DFT results

| formula | space group | method | real permittivity ε′ at 633 nm | dielectric loss factor ε″ at 633 nm wavelength |
|---|---|---|---|---|
| Zn5Au3Ag | P63/mcm, #193 | DFT-r2SCAN | -24 | 18 |
| InGa2 | P63/mmc | DFT-r2SCAN | -53 | 18 |
| CuFeGe | P4/nmm, #129 | DFT-r2SCAN | 0.86 | 18 |
| Ta2CAs | R3m | DFT-r2SCAN | 4.4 | 15 |
| Cu9Pd2La3 | Immm, #71 | DFT-r2SCAN | -4.0 | 15 |
| Al3NiY3Ge2 | P-62m, #189 | DFT-r2SCAN | 5.9 | 17 |
| Pd8Sn2As | P4/mmm | DFT-r2SCAN | -7.8 | 27 |
| Nb3MgSe6 | P6322, #182 | DFT-r2SCAN | 15 | 7.8 |
| Y8GaP3Se4 | R-3m | DFT-r2SCAN | 2.6 | 4.9 |
| Pt4Ru | I4/m, #87 | DFT-r2SCAN | -29 | 28 |
| Y4C5 | Pbam, #55 | DFT-r2SCAN | 1.8 | 6.7 |
| Al3Ag5 | P1, #1 | DFT-r2SCAN | -17 | 22 |